When TlMnSbI₆ (P312) is calculated with DFT-PBEsol, the net magnetic moment is 0.56 μB per atom.